[PBE0@PBE] rhombohedral RbKCl2 (rubidium potassium chloride) (No. 166), (11-20) face, 9.0 Å thick: electron affinity = 0.85 eV
[HSE06@PBE] HfS2, neutral Hf vacancy in a sheet, 36-atom cell: electron affinity = 4.70 eV
[HSE06@PBE] rhombohedral InAlN2 (indium aluminum nitride) (No. 160), (11-20) face, 5.0 Å thick: electron affinity = 4.22 eV
[DFT (LDA)] trigonal AuInTe2 (gold indium telluride) (No. 156), (11-20) face, 9.1 Å thick: electron affinity = 4.44 eV
[DFT-PBEsol] tetragonal NbN (niobium mononitride) (No. 109), (110) face, 6.2 Å thick: electron affinity = 2.89 eV
[DFT-PBE] rhombohedral Al2AsSb (No. 160), (11-20) face, 8.4 Å thick: electron affinity = 4.21 eV
[PBE0@PBE] orthorhombic WMoS4 (tungsten molybdenum sulfide) (No. 51), 2D sheet, N = 2 layers: electron affinity = 3.49 eV
[PBE+D3] GaN (gallium(III) nitride), slab cut parallel to the (10-10) plane, ≈14 Å thick, Ga → B substitution at the outermost Ga sites: electron affinity = 3.92 eV
[RPBE] In2TeS, sheet (remark: doubtful): electron affinity = 3.69 eV
[DFT-HSE06] AlSb (aluminium antimonide), (110) face, 15.2 Å thick: electron affinity = 4.12 eV [experimental value: electron affinity = 3.65 eV (single crystal, (110) face, photoelectric threshold minus gap)]
[DFT-r2SCAN] monoclinic Nb2S5 (niobium sulfide) (No. 5), (100) face, 19.5 Å thick: electron affinity = 5.77 eV
[DFT-r2SCAN] monoclinic AgAlSSe (No. 9), (010) face, 4.1 Å thick: electron affinity = 3.39 eV
[DFT-HSE06] orthorhombic SiGe3 (No. 44), (010) face, H-capped slab of thickness 19.6 Å: electron affinity = 3.68 eV
[DFT-PBE] Cd4S3Se (P3m1), (11-20) surface, 4.2 Å film: electron affinity = 3.81 eV
[DFT-PBE] CdZnSe2 (P3m1), (11-20) surface, 4.2 Å film: electron affinity = 3.64 eV
[DFT (LDA)] phenacite-type germanium(IV) nitride, (0001) face, 7.7 Å thick: electron affinity = 5.37 eV
[PBE0@PBE] KSbS2 (C2/c), (001) surface, 8.8 Å film: electron affinity = 2.63 eV
[DFT-PBE] trigonal SnO2 (stannic oxide) (No. 154), (0001) face, 12.8 Å thick: electron affinity = 5.90 eV [experimental value: SnO2 (P42/mnm): electron affinity = 4.8 eV]
[PBE+D3(BJ)] rhombohedral InGaO3 (indium gallium oxide) (No. 148), (10-11) face, 8.6 Å thick: electron affinity = 5.21 eV
[optB88-vdW] Hf3S5Se (Cm), sheet, 1 layer: electron affinity = 5.29 eV
[DFT-PBEsol] orthorhombic Sn2F3I (No. 63), (110) face, 8.1 Å thick: electron affinity = 2.82 eV
[HSE06@PBE] orthorhombic YTlBr4 (yttrium thallium bromide) (No. 65), (010) face, 15.7 Å thick: electron affinity = 2.98 eV
[DFT-HSE06] orthorhombic Lu2YN3 (lutetium yttrium nitride) (No. 71), (010) face, 9.6 Å thick: electron affinity = 2.53 eV
[DFT-r2SCAN] tetragonal MgZnO2 (magnesium zinc oxide) (No. 123), (110) face, 10.6 Å thick: electron affinity = 2.76 eV
[rev-vdW-DF2] rhombohedral CaGa2As2 (calcium gallium arsenide) (No. 166), (11-20) face, 4.0 Å thick: electron affinity = 3.26 eV
[HSE03] cuprite (dicopper oxide), (111) face, 9.8 Å thick: electron affinity = 3.89 eV [experimental value: Cu2O (cuprite, Pn-3m): electron affinity = 3.1 eV (300 K, approximate value)]
[DFT-HSE06] hexagonal-diamond germanium (No. 194), (0001) face, H-capped slab of thickness 13.2 Å: electron affinity = 3.84 eV
[PBE+D3(BJ)] monoclinic WMoS2Se2 (No. 6), 2D sheet, N = 2 layers (remark: doubtful): electron affinity = 3.50 eV
[DFT (LDA)] alpha-ScHO2 (Pnma), (010) surface, 4.9 Å film: electron affinity = 2.23 eV
[DFT-PBEsol] chalcopyrite ZGP, (110) face, 5.8 Å thick: electron affinity = 5.24 eV [experimental value: ZnGeP2 (I-42d): electron affinity = 3.58 eV]
[DFT-PBEsol] Al2Ga2TeSeS2, 2D sheet (remark: doubtful): electron affinity = 4.15 eV
[DFT (LDA)] hexagonal gallium monosulfide, 2D sheet, N = 3 layers: electron affinity = 4.32 eV